Computed values

| formula | system | theory | remark | ¹⁷O quadrupole coupling C_Q (eQV_zz/h) [MHz] | quadrupolar asymmetry parameter ηQ |
|---|---|---|---|---|---|
| amorphous InGaZnO4 of low density (4.75 g/cm³) | O atom (bonded to 1 In, 1 Ga and 1 Zn; 3.82 Å from the defect) at interstitial H (charge -1; as H on metal; nearest metals In at 1.8 Å, Ga at 2.8 Å, In at 3.1 Å, In at 3.1 Å and Zn at 3.2 Å) | r2SCAN | such values missed their lab check; a learned potential made the glass; usually not the lowest form at this charge | 3.25 | 0.85 |